First-principles data

Calculations on Fe3 Mn1 O5 (Cmcm, no. 63) (element: Mn) with PBEsol+U+V (U and V by linear response) yield a largest atomic magnetic moment from PBEsol+U+V of 4.16 μ_B. Calculations on monoclinic AlNbO4 (C2/m) (element: Nb) with PBEsol+U+V (U and V by linear response) yield a largest atomic magnetic moment from PBEsol+U+V of 0.00 μ_B. With PBEsol+U+V (U and V by linear response), we obtain for ordered inverse spinel manganese orthotitanate (element: Mn) a largest atomic magnetic moment from PBEsol+U+V of 4.20 μ_B. With PBEsol+U+V (U and V by linear response), we obtain for triclinic nickel metavanadate (element: Ni) a largest atomic magnetic moment from PBEsol+U+V of 1.71 μ_B. Calculations on Cu1 Gd1 K1 O3 (C2/m, no. 12) (element: Cu) with PBEsol+U+V (U and V by linear response) yield a largest atomic magnetic moment from PBEsol+U+V of 6.78 μ_B.